Calculated properties

r2SCAN meta-GGA predicts that tetragonal SnGe9Si2 [P-4m2] has a directional harmonic mean hole mass ⟨1/m_h*⟩⁻¹ of 0.073 mₑ.

HSE06 hybrid DFT gives cubic TaRhCu4 [F-43m] an electronic density of states near the Fermi level (within about 0.2 eV) of 0.128 states/eV per atom.

LAK predicts that orthorhombic Hf2WTiO8 [C222] has a net magnetic moment μ of 0.17 Bohr magnetons per atom.

GGA-PBEsol predicts that monoclinic ScAlTa2O8 [P2] has an average Sc-site bond length (6 nearest neighbors) of 2.086 Å.